Calculated properties

Task: estimate the r²SCAN result for Ti2W2C3 (C2/m).
Answer: mean distance from Ti to its 5 nearest neighbours 2.148 Å